DFT results

In4Au2TiZr (Cmmm) by DFT (LDA) => electronic density of states near the Fermi level (within about 0.4 eV) 0.501 states/eV per atom
PdRh2 (P-3m1), substitutional Ag on the Pd site (Ag_Pd), 1 in 9 by DFT-PBEsol => electronic density of states near the Fermi level (within about 0.4 eV) 1.528 states/eV per atom
Pt7ZnSc4 (C2), far pair by r2SCAN+SOC => electronic density of states near the Fermi level (within about 0.4 eV) 0.315 states/eV per atom
V2Mo2S5Te3 (P3m1) by r2SCAN+rVV10 => electronic density of states near the Fermi level (within about 0.4 eV) 0.313 states/eV per atom, spin polarisation in the vicinity of the Fermi level -3.02 %, largest local spin magnetic moment μ_spin 1.145 μ_B
SnGa2ZnSr (Imm2) by optB88-vdW => electronic density of states near the Fermi level (within about 0.4 eV) 0.240 states/eV per atom
ThBrCl (P21/m), Se substituting for Br, 1 in 8 by rVV10 => electronic density of states near the Fermi level (within about 0.4 eV) 0.543 states/eV per atom
SnFe3 (Fm-3m), substitutional Zn on the Fe site (Zn_Fe) (next to 4 Fe and 4 Sn), 4.17% Zn by DFT (r2SCAN) => electronic density of states near the Fermi level (within about 0.4 eV) 0.718 states/eV per atom, spin polarisation in the vicinity of the Fermi level -56.66 %, total spin moment per cell 58.02 μ_B, largest local spin magnetic moment μ_spin 2.823 μ_B
BiSn4Te5 (I4/m), substitutional I on the Te site (I_Te) (next to 1 Bi and 5 Sn), 1 in 15 by DFT (LDA) => electronic density of states near the Fermi level (within about 0.4 eV) 0.436 states/eV per atom
WMo2Al (P42/mmc) by WC => electronic density of states near the Fermi level (within about 0.4 eV) 0.428 states/eV per atom
LaNiO3 (R-3c), Be substituting for Ni, 12.5% Be by DFT-PBEsol => electronic density of states near the Fermi level (within about 0.4 eV) 0.291 states/eV per atom, spin polarisation in the vicinity of the Fermi level -14.68 %, total spin moment per cell 2.406 μ_B, largest local spin magnetic moment μ_spin 0.382 μ_B
MoPtNi2 (Pnma) by DFT-PBEsol => electronic density of states near the Fermi level (within about 0.4 eV) 0.794 states/eV per atom
Zr2Hf3S8Te2 (P-3m1), neutral S vacancy defect (Vac_S) (site 1 of 4), 45-atom cell by HSE06+D3(BJ) => electronic density of states near the Fermi level (within about 0.4 eV) 0.249 states/eV per atom